- gas-phase reaction [Sc(NCO)3]2 → 2 Sc(NCO)3: a collision-limit estimate on ωB97M-V//PBE0-D3(BJ) (remark: not checked against measurements) upper limit of log10 k∞ (k∞ in s⁻¹) at 200 °C -5.0, upper limit of log10 k∞ (k∞ in s⁻¹) at 300 °C -0.7, upper limit of log10 k∞ (k∞ in s⁻¹) at 400 °C 2.3
- orthorhombic Hf0.5Zr0.5O2(100) slab supported on non-crystalline SiO2, O vacancy (charge -2; 5.7 Å into the orthorhombic Hf0.5Zr0.5O2 from the interface; nearest its centre are Zr at 1.7 Å, Hf at 1.9 Å and Hf at 2.1 Å) in a stack: PBEsol on HSE06 geometries (remark: atoms' shifts narrowly missed their lab check; one small model of the interface; the alloy is an ordered stand-in) defect-induced initial-state ΔEB(O 1s) for one atom at a distance of 2.8 Å from the defect center -0.22 eV, change in O 1s binding energy on introducing the defect (initial-state model, single atom, lower in value of 2 kinds of site 2.9 Å from the defect centre) -0.33 eV, defect-induced ΔEB(O 1s) (initial state, one atom 2.9 Å from the defect center, higher of 2 distinct values there) -0.25 eV, defect-induced initial-state ΔEB(Zr 3d) for one atom at a distance of 2.9 Å from the defect center -0.72 eV, change in O 1s binding energy on introducing the defect (initial-state model, single atom, lower in value of 2 kinds of site 3.0 Å from the defect centre) -0.24 eV, defect-induced ΔEB(O 1s) (initial state, one atom 3.0 Å from the defect center, higher of 2 distinct values there) -0.07 eV